SevenNet-l3i5 (machine-learned potential) predicts that Sn5S2Se3 (C2/m) has a volume of 26.6 Å³ per atom.
PBE gives MgZnP2C2 (Pmm2, orthorhombic) (remark: doubtful) a density of states within about 0.2 eV of the Fermi level of 0.239 states/eV per atom.
PET-MAD-S 1.6 (machine-learned potential) predicts that Ti7NbC4 (R3m, rhombohedral) (+1.2% (10-10) biaxial strain) has an energy relative to the unstrained cell of 2.087 meV/atom and a mean in-plane stress, positive in tension of 2.294 GPa.
PBEsol predicts that In6GaAlN8 (P3m1, trigonal) (ε_[0001] = -1.5%, uniaxial) has a lattice constant a of 6.894 Å, a lattice constant c of 5.485 Å, a density of 6.602 g/cm³, a mean distance to the nearest neighbour of 2.000 Å, a shortest distance from In to its first shell of neighbours of 2.121 Å and a longest distance from In to its first shell of neighbours of 2.166 Å.
PBE predicts that Sc2Se3 (Pnma, orthorhombic) (+2% (100) biaxial strain) has a hole mass (harmonic mean over directions) of 0.499 m_e, an energy relative to the unstrained cell of 6.065 meV/atom and a mean in-plane stress, positive in tension of 2.261 GPa.
PBEsol predicts that TiWO5 (Pm, monoclinic) has a mean distance from the Ti site to its 5 nearest neighbours of 1.935 Å.
PET-OMat-S (machine-learned potential) predicts that MnRuCo2Pb2 (P-3m1) (-0.75% uniaxial strain along [1-100]) has a volume of 15.8 Å³ per atom.
PET-MAD-S 1.6 (machine-learned potential) gives ZrTiSi4 (Amm2, orthorhombic) (+0.5% (001) biaxial strain) a volume of 15.5 Å³ per atom.